Formula & System & Method & Remark & Segregation energy from its most stable site in bulk Ru (negative if bound) (most stable site) [eV] \\
\hline
Cu at the (10-11)[1-210] symmetric tilt grain boundary in hcp Ru & 1.52 solute atoms per nm² & GGA-PBEsol & the same calculation in r2SCAN missed its lab check & -0.55 \\